r²SCAN gives Ag_Sn (10-fold site) in hexagonal Pt2Sn3 (space group P6_3/mmc) (16.7% Ag-doped) a near-Fermi-level density of states (DOS, window half-width ≈ 0.4 eV) of 0.327 states/eV per atom.
rMGGAC gives neutral V_Br in tetragonal Li2HgBr4 (space group P-42m) (28-atom supercell) a net μ_spin per cell of 1 μB and a maximum site-projected spin moment of 0.352 μB.
HSE06+D3 gives monoclinic AlBr3 (space group C2/m) a unit-cell parameter a of 6.351 Å, a b of 11.00 Å, a c-axis length of 6.757 Å, a ρ of 3.938 g cm⁻³, a mean distance to the closest neighbouring atom of 2.495 Å and an avg. distance from Al to its 6 NNs of 2.495 Å. When AlBr3 (monoclinic, P21/c) is measured, the density is 3.2 g/cm³ (298 K).
rVV10 gives monoclinic ReOF2 (space group C2/m) an E_form of -1.96 eV atom⁻¹.
LDA predicts that the tetragonal Ba4Mg3(101) surface (space group I4/mmm) (thickness t = 12.5 Å) (remark: doubtful: it includes the strain energy of another functional's geometry) has a surface energy γ of 0.75 J m-2.
GAM gives Sb substituting for Sn (site 1 of 2) in HfSn2Pt2S10 (space group P3m1) (1 in 6) a calculated HOMO-LUMO energy gap ΔEHL of 0.000 eV.
r²SCAN gives tetragonal Ga2SnTe (space group I-42d) a calculated widest DOS gap near the Fermi level EF of 0.282 eV and a calculated HOMO-LUMO energy gap ΔEHL of 0.282 eV.
HSE06 gives neutral V_Te in a sheet of Mo2Se3Te (36-atom supercell) (remark: doubtful) an E_vac − E_CBM of 4.31 eV.
r²SCAN predicts that a neutral Ti vacancy (site 4 of 4) in Ti9ZnIn2 (space group P4/mmm) (24-atom cell, from the pure elements) has an E_f of 2.09 eV.
r²SCAN predicts that tetragonal Zr4CuSe4S4 (space group I-4m2) has a unit-cell parameter a of 7.464 Å and a c-axis length of 10.56 Å.
GGA-PBEsol predicts that Ti substituting for V in ScVO4 (space group Cmcm) (1 in 6) has a net μ_spin per cell of 1 μB and a maximum site-projected spin moment of 0.183 μB.
HISS gives cubic Be3Mn4Si3O12Se (space group P-43n) (remark: not the ground state) an average volume per atom of 12.6 A^3/atom.
r²SCAN predicts that monoclinic Hf5CN4 (space group C2/m) has an average volume per atom of 11.8 A^3/atom.
vdW-DF predicts that Sr_Ba (site 1 of 2) in trigonal NaBa3Ru2O9 (space group P-3m1) (substituted fraction x = 1/6) has a near-Fermi-level density of states (DOS, window half-width ≈ 0.4 eV) of 0.648 states/eV per atom.
HSE06 gives the (110) surface of ScGa2N3 (space group Cmc21) (9.7 Å film) an E_vac − E_CBM of 2.14 eV.
GGA-PBEsol predicts that rhombohedral BaSrPtZn (space group R3m) has a near-Fermi-level density of states (DOS, window half-width ≈ 0.2 eV) of 0.671 states/eV per atom, a shear modulus (VRH average) of 8.84 GPa, a Young's modulus E in the Hill approximation of 23.54 GPa, an elastic modulus C11 of 56.79 GPa, an elastic modulus C12 of 32.58 GPa and an elastic modulus C13 of 9.41 GPa.